DFT results

Within DFT-r2SCAN, a Ga vacancy with added 2 H near the interface of Al2O3 on GaN(0001) (3.4 Å into the GaN from interface 1, the Ga face, (0001), of GaN against Al2O3) (remark: one site in one model; the defect moves or rebonds away from this site; includes a wider rearrangement of the stack; not checked against measurements) is found to have a binding energy (positive if bound) relative to 2 free H atoms (charge +4 before and after) of 7.41 eV, a binding energy (positive if bound) relative to 2 free H atoms (charge +3 before and after) of 7.51 eV, a binding energy (positive if bound) relative to 2 free H atoms (charge +2 before and after) of 7.96 eV, a binding energy (positive if bound) relative to 2 free H atoms (charge +1 before and after) of 9.21 eV, a binding energy (positive if bound) relative to 2 free H atoms (Fermi level at the VBM of GaN) of 7.51 eV and a binding energy (positive if bound) relative to 2 free H atoms (Fermi level at mid-gap of GaN) of 9.67 eV.

Fe in an interstitial position in rhombohedral perovskite lanthanum aluminate was studied in DD-RSH-CAM (remark: a lower state may be missing; this method missed its lab check on levels), where its zero phonon line (hole capture at charge +1) equals 4.40 eV, its relaxation energy (hole capture at charge +1) equals 0.98 eV, its mean phonon energy (hole capture at charge +1) equals 71 meV, its lower bound on the Huang Rhys factor (hole capture at charge +1) equals 13.9, its classical barrier to nonradiative capture (hole capture at charge +1) equals 2.97 eV and its emission peak if radiative (hole capture at charge +1) equals 3.42 eV.

The band of the bend of OH bonded to Si (mixed with the Si-O stretch of OH bonded to Si; motion of the slab's own bonds; one mode per cell) at the reacting site before the step O-SiMe3* + ZrCp(NMe2)3 → O-Zr(C5H5)(NMe2)2* + SiMe3(NMe2) (earlier: SiMe3(NMe2) binds at O-H and loses NMe2 as HNMe2) on α-cristobalite SiO2(101) with 4.9 single silanols per nm² (1.6 nm² cell) was studied in r2SCAN+rVV10 (remark: not checked against measurements), where its infrared intensity (per cell, field normal to the surface) equals 1.2 km/mol.

An O atom (bonded to H and C) of intact adsorbed phenol on Si(100)-p(2×2) (clean, buckled dimers) (coverage 0.85 per nm²) was studied in r2SCAN ΔSCF on r2SCAN+rVV10 geometries, where its core-level O 1s binding energy (from the vacuum level of the adsorbate-free surface, calibrated to one measured line) equals 538.36 eV.

Within optB86b-vdW on r2SCAN geometries, Ga impurity in AuAl2 (purple plague) (Fm-3m, #225) (rich limits set by the pure elements or spontaneous vacancies, ignoring other compounds) (remark: the same calculation in r2SCAN missed its lab check) is found to have an equilibrium activation energy of diffusion by Al vacancies, from its most stable site (Au-rich) of 1.91 eV and an equilibrium activation energy of diffusion by Al vacancies, from its most stable site (Al-rich) of 2.88 eV.

Within r2SCAN+rVV10, the etch step *InCl2 + Cl2(g) → *InCl2-Cl + Cl (on 1 As) (Cl2 splitting its Cl-Cl bond; once the site has reacted with 2 Cl2) on clean InAs(110) surface (1.57 nm² cell) (remark: not checked against measurements) is found to have an adsorption energy before reaction (negative if bound) of -0.64 eV and an energy of the same dissociation (from the separated reactants to its lowest product found, which may be bonded otherwise than in the equation) of -2.61 eV.

Within PBEsol on r2SCAN+rVV10 geometries, In/Nb-substituted CaTiO3 in the perovskite structure (1 Ti-site In and 1 Ti-site Nb per 8 f.u.) (lowest arrangement found, stress-free, space group P1, pseudocubic axes a ≤ b ≤ c) (remark: not checked against measurements) is found to have a mean Born effective charge of Ca along a of 2.40 e, a mean Born effective charge of Ca along b of 2.44 e, a mean Born effective charge of Ca along c of 2.49 e, a mean Born effective charge of Ti along a of 6.54 e, a mean Born effective charge of Ti along b of 6.38 e and a mean Born effective charge of Ti along c of 6.38 e.

H at an interstitial site in amorphous In-Si-Zn oxide (In:Si:Zn = 3:1:2 at. ratio) (145-atom sample no. 6) was studied in r2SCAN + transition-state theory (remark: a learned potential made the glass; the activation energy is too high, to judge by measurements on In-Ga-Zn oxides), where its activation energy of the defect's diffusivity (charge +1, 100 to 400 °C) equals 0.96 eV and its log10 of the diffusivity's Arrhenius prefactor in cm²/s (charge +1, 100 to 400 °C) equals -2.3.

Within DFT-HSE06, Mo in an interstitial position in beta-silicon carbide (in the lowest form on its migration path) (remark: not checked against measurements) is found to have a relaxation volume (charge +1, Fermi level at the valence band top) of 17.6 Å³ and a relaxation volume (charge +1, Fermi level at the conduction band bottom) of 17.2 Å³.

Pt substituting for In in bixbyite indium oxide (Ia-3, #206) (S6-symmetric In site, charge +2, 1 unpaired electron, no free-carrier scattering, 1e20 defects/cm³, 300 K, relaxation-time approximation) was studied in r2SCAN + T-matrix and Boltzmann transport (remark: this method missed its lab check on dopants that give free carriers; the defect's scattering is probably a little low; leaves out scattering by the defect's spin or reorientation; sensitive to a small gap between the defect's levels), where its phonon frequency (below which 50% of the heat is carried) equals 1.5 THz and its phonon mean free path (below which 50% of the heat is carried) equals 120 nm.

An O atom (bonded to 1 Ga and 2 Zn; 3.28 Å from the defect) at interstitial H (charge -1; as H on metal; nearest metals Zn at 1.7 Å, Ga at 1.9 Å, Zn at 2.1 Å, Ga at 2.4 Å and Zn at 2.9 Å) in amorphous In-Ga-Zn oxide (In:Ga:Zn = 1:3:6) was studied in DFT-r2SCAN (remark: such values missed their lab check; a learned potential made the glass; usually not the lowest form at this charge), where its quadrupole coupling C_Q of ¹⁷O equals 3.94 MHz and its field-gradient asymmetry η equals 0.52.

A complex of Y substituting for Ge and Si substituting for Ge in hexagonal germanium dioxide (charge 0, spin 1/2, about C1 symmetry, nucleus: Ge with 4 O at 1.73 to 1.74 Å, 4.42 Å from the atom with the most spin) was studied in r2SCAN on HSE06 geometries (remark: a lower, rearranged state exists; the isotropic part lacks core polarization), where its isotropic ⁷³Ge hyperfine coupling a equals 1.02 MHz and its axial ⁷³Ge hyperfine coupling b (A∥ = a + 2b) equals -0.03 MHz.

Within rev-vdW-DF2//r2SCAN+rVV10, initially bare anatase TiO2(001), after replacing 1.6 O per nm² by S (1.28 nm² cell) (remark: the starting surface has a lower form) is found to have a shift of the vacuum level from the unmodified surface (against the potential deep in the slab) of 0.61 eV.

interstitially dissolved B in the subsurface region of Ti5Si3(0001) terminated by Si and Ti (2.1 B atoms/nm², most stable site 2.15 to 4.3 Å deep) was studied in rev-vdW-DF2, where its vibrational frequency of B in the fixed host (lowest of three modes) equals 544 cm⁻¹, its vibrational frequency of B in the fixed host (middle of three modes) equals 549 cm⁻¹ and its vibrational frequency of B in the fixed host (highest of three modes) equals 551 cm⁻¹.

Within HSE06 ΔSCF on r2SCAN geometries, the nearest metal to an H on metal at interstitial H (charge -1) in amorphous Ga-Zn oxide (Ga:Zn = 2:1) (remark: not checked against measurements; a learned potential made the glass; without the cell's charged background, about 0.2 eV higher per unit of positive charge; some sites include a lasting rearrangement of the glass; most sites probably have a lower form) is found to have a core-level Zn 2p binding-energy shift (relative to its element's mean in the defect-free film, lowest of 8 sites where that is Zn) of -0.38 eV and a core-level Zn 2p binding-energy shift (relative to its element's mean in the defect-free film, highest of 8 sites where that is Zn) of 0.77 eV.

Within LDA on r2SCAN+rVV10 geometries, a shorted capacitor of polar (Pca21) HfO2 (001) between Mo(110) electrodes (8 cation planes thick, bcc Mo strained to fit the film, abrupt single-domain model, polarization counted from cubic fluorite, with 1/2 H added for each outermost cation at its top interface, polarized away from the top interface) (remark: the same calculation in HSE06 missed its lab check) is found to have an electron barrier (interface that the polarization points away from) of 1.46 eV, an electron barrier (interface that the polarization points toward) of 1.99 eV, a hole barrier (interface that the polarization points away from) of 2.86 eV and a hole barrier (interface that the polarization points toward) of 2.33 eV.

Within PBE0-D3(BJ)/SMD//B3LYP-D4, the aqueous cleavage of the Si-O bond of SiF-O at a corner of the cube Si8O12, whose other corners bear H (a cluster model of SiO2) by HF2⁻ (3 further explicit waters, etchant at 1 mol/L, associative path) (remark: this method missed its lab check; in ωB97M-V/SMD it lies below a neighboring minimum, so is no barrier from that side) is found to have a Gibbs energy of the third transition state relative to the separated reactants (H transfer, 25 °C) of 40.8 kJ/mol.

Within r2SCAN+rVV10, the band of the Si-O stretch of O bonded to Ga and Si (mixed with the Ga-O stretch of O bonded to Ga and Si; one mode per cell) at the reacting site before the step O-H* + O-SiH3* → (O)2SiH2* + H2 (earlier: SiH3(NiPr2) binds at O-H and loses NiPr2 as HNiPr2) on a-InGaZnO4 with 6.9 surface OH sites per nm² (1.2 nm² cell) (remark: such values missed their lab check in r2SCAN+rVV10; one small patch, and a learned potential made the glass) is found to have a harmonic wavenumber of 1019 cm-1 and a harmonic wavenumber with D in place of H of 1008 cm-1.

Within HSE06 ΔSCF on r2SCAN+rVV10 geometries, a surface O atom (bonded to Ga, and to Ta of the adsorbate; level with the adsorbate-free surface's top heavy atom) beside reacted TaCl5 (split into Cl4Ta (on Ga and O) and Cl (on Ga)) on clean (010) surface of β-Ga2O3 (coverage 0.73 per nm²) (remark: its lab check passed, but had no case like this; the surface is metastable, as it has a lower form; other products may be lower) is found to have a core-level O 1s binding energy (from the vacuum level of the adsorbate-free surface, calibrated to one measured line) of 536.52 eV and a core-level O 1s binding-energy shift (relative to the substrate's own line) of 0.22 eV.

Within DD-r2SCAN, C on O's site in monoclinic ZrO2 (P21/c) (on the O site with 4 Zr neighbours at a mean 2.21 Å, net spin 1 μB at charge -1 and 0 μB at charge -2) (remark: one charge is never the lowest (negative U)) is found to have a mass-weighted displacement ΔQ between the charge states (-1/-2) of 1.91 amu^½ Å and a largest displacement of an atom between the charge states (-1/-2) of 0.11 Å.

a near-interface V_N plus O for SiO2 on Si3N4 (1.8 Å into the amorphous Si3N4 from interface 1) was studied in DFT-HSE06 (remark: one site in one model), where its net spin moment (charge state +1) equals 0.00 μB, its length of the O atom's shortest bond, to Si (charge state +1) equals 1.785 Å and its intrinsic atomic orbital (IAO) charge of the O atom (charge state +1) equals -0.82 e.

a 3-atom Ni cluster on bare InP(110) (lowest form found, including any reaction with the surface) was studied in DFT-PBEsol (remark: the same calculation in r2SCAN+rVV10 missed its lab check; an atom lies within the surface; it reacts with the surface, and a lower structure may well be missing), where its binding energy per atom against isolated adatoms (positive if bound) equals 0.51 eV.

Within DFT-HSE06, an O vacancy with added N near the interface of orthorhombic HfO2(100) on amorphous SiO2 (0.7 Å into the orthorhombic HfO2 from interface 1) (remark: one site in one model; this method missed its lab check) is found to have a transition level above valence band of orthorhombic HfO2 (+2/+1) of 2.39 eV, a transition level above valence band of orthorhombic HfO2 (+1/0) of 2.85 eV and a transition level above valence band of orthorhombic HfO2 (0/-1) of 2.94 eV.

cubic SrTiO3 (Pm-3m) with F on 2.08% of the O sites (1.0×10²¹ cm⁻³) (periodic array of neutral dopants, at the undoped r2SCAN lattice, no spin-orbit coupling) was studied in TASK on r2SCAN geometries (remark: the same calculation in HSE06 missed its lab check; forms that distort the whole host were lower), where its calculated change in the band gap on doping (between the host-like band edges) equals 0.151 eV.

A top Sn atom (originally bonded to 6 F) carrying 4 CF3COO (the surface has 4 F fewer) on SnF4(001) facet (1.65 nm² cell) was studied in r2SCAN+rVV10 (remark: a state may be metastable), where its Bader charge of the Sn atom equals 2.70 e, its total Bader charge of the ligands equals -2.48 e, its outward displacement of the Sn atom equals 2.85 Å, its length of the Sn atom's shortest bond to the surface equals 2.21 Å and its number of the Sn atom's remaining bonds to the surface equals 1.

Within r2SCAN+rVV10, the ligand transfer F* + BCl3 → Cl* + BFCl2, which hands Cl to a top In atom (originally bonded to 6 F) on InF3(01-12) facet (1.17 nm² cell) (remark: not checked against measurements) is found to have an energy of the most strongly bound state found (relative to the separated reactants) of -2.17 eV and a reaction energy (from the most strongly bound state found to the separated products) of 1.25 eV.

the decomposition of Si3H8* into SiH3SiHSiH3* and H* over the Mo/Si-terminated (110) facet of MoSi2 in its tetragonal phase was studied in r2SCAN+rVV10//rev-vdW-DF2 (remark: not checked against measurements; an adsorbate has partly split), where its reaction energy (each species adsorbed separately) equals -0.11 eV.

Within LAK on r2SCAN geometries, a Zn atom (bonded to 4 O; 3.52 Å from the defect) at an O vacancy (charge 0; the missing O was bonded to 1 In and 2 Zn; nearest metals Zn at 1.4 Å, Zn at 1.7 Å, In at 1.9 Å, Zn at 3.4 Å and Zn at 3.5 Å) in indium zinc oxide (amorphous, 1 In per 1 Zn) (remark: such values missed their lab check; a learned potential made the glass) is found to have a quadrupole coupling C_Q of ⁶⁷Zn of 24.5 MHz.

the reactant complex of the gas-phase abstraction Ru(acac)3 + CH3 → Ru(CH3C(O)CHC(CH2)O)(acac)2 + CH4 (triplet; acac: acetylacetonate) was studied in ωB97M-V//ωB97X-D3(BJ) (remark: not checked against measurements), where its enthalpy at 298 K relative to the separated reactants equals -8.9 kJ/mol.

Interstitial Pd in InAlP2 (P-4m2) was studied in DFT-HSE06, where its distance from the Pd atom to its nearest neighbour, P (charge +1) equals 2.35 Å and its distance from the Pd atom to its nearest neighbour, P (charge 0) equals 2.54 Å.

Within HSE06-D3(BJ)//r2SCAN+rVV10, the ligand transfer Cl* + Zn(CH3)2 → CH3* + ZnCl(CH3), which hands CH3 to a top Hf atom (originally bonded to 4 O and 3 Cl) on chlorinated (-111)-oriented slab of monoclinic HfO2 with 9.2 × 10¹⁴ chlorine atoms per cm² (1.31 nm² cell) (remark: r2SCAN+rVV10 missed its lab check on barriers; a far lower form of the product probably exists; includes the strain of a crowded layer) is found to have a reverse barrier (from the adsorbed products) of 0.05 eV.

An O atom (neighbours Ga at 1.84 Å (which has 4 O), Ga at 1.90 Å (5 O), Ga at 2.00 Å (5 O)) in indium gallium oxide (amorphous, 1 In per 5 Ga) (defect-free, quenched sample 2, 1 eV broadening, energy scale calibrated to ZnO's measured peak) was studied in r2SCAN with a full core hole (remark: such values missed their lab check; a learned potential made the glass), where its onset of the O K-edge absorption (where the cross-section reaches 0.25 Mb) equals 532.90 eV, its centroid of the O K-edge absorption (over 528 to 548 eV) equals 538.85 eV, its peak energy of the O K-edge absorption (1st of 2 peaks) equals 534.8 eV and its peak energy of the O K-edge absorption (2nd of 2 peaks) equals 537.9 eV.